{"formula": "Σ3 (110) twist grain boundary in bcc Nb", "xc": "r2SCAN meta-GGA", "remark": "not checked against measurements", "separation work with plain, relaxed crystal surfaces as the final state [J/m²]": 4.20, "W_sep (perfect crystal, cleaved on the boundary planes) [J/m²]": 4.45}
{"formula": "the Σ21 (4-21)[11-2] symmetric tilt grain boundary in fcc Au", "xc": "r2SCAN meta-GGA", "remark": "not checked against measurements", "separation work with plain, relaxed crystal surfaces as the final state [J/m²]": 1.78, "W_sep (perfect crystal, cleaved on the boundary planes) [J/m²]": 2.15}
{"formula": "asymmetric Σ3 [11̄0] tilt boundary in NaCl-type MgO with (551̄) of one grain facing (117) of the other", "xc": "r2SCAN meta-GGA", "remark": "not checked against measurements", "separation work with plain, relaxed crystal surfaces as the final state [J/m²]": 2.90, "W_sep (perfect crystal, cleaved on the boundary planes) [J/m²]": 5.18}
{"formula": "symmetric [010] tilt grain boundary on the (501) plane in beta-tin", "xc": "r2SCAN meta-GGA", "remark": "not checked against measurements; r2SCAN puts another bulk phase lower; a lower structure may exist; may depend on the cell's size", "separation work with plain, relaxed crystal surfaces as the final state [J/m²]": 0.75}